We ran DFT (PBE) on Hf2CN [P4/mmm] (under biaxial strain of -0.8% in the (001) plane) and found that its V/N is 12.0 Å³ per atom.
When ZnMgSi2N4 [Pc] is calculated with PET-OMat-S (machine-learned potential), the V/N is 10.7 Å³ per atom.
When MgNiO2 [R-3m] is calculated with DFT-LDA, the magnetization M is 0.50 μ_B/atom.
When In6NI3 [Fm-3m] is calculated with DFT (PBEsol), the V/N is 34.2 Å³ per atom.
We ran AM05 on Zr3Ge2SiN8 [Pm] and found that its theoretical band-gap energy is 1.90 eV.
When ruthenium (Ru) [P63/mmc] is calculated with GFN1-xTB (tight binding) (remark: without LO-TO splitting), the top zone-centre optical mode is 180 cm^-1.
When Ta2SnBa3O9 [P-3m1] is calculated with DFT (PBEsol), the hole conductivity effective mass (directional harmonic mean) is 0.500 m₀.
When potassium strontium vanadate (KSrVO4) [Pnma] ((100)-plane biaxial strain: +3%, cell clamped out of plane) is calculated with rSCAN (remark: doubtful), the hole conductivity effective mass (directional harmonic mean) is 2.911 m₀.